Calculations on orthorhombic HfCuKTe₂S (Cmcm) with r2SCAN+rVV10 yield a computed smallest direct gap including spin–orbit coupling (SOC) of 0.07 eV.
Calculations on Ba2SrThTe7 (Imm2) with r2SCAN+rVV10 yield a computed smallest direct gap including spin–orbit coupling (SOC) of 0.15 eV.
With r2SCAN+rVV10, we obtain for monoclinic IrBa₆P₂I₃ (C2/m) a computed smallest direct gap including spin–orbit coupling (SOC) of 1.71 eV.
With r2SCAN+rVV10, we obtain for orthorhombic BiRb₄H (Cmcm) a computed smallest direct gap including spin–orbit coupling (SOC) of 0.73 eV.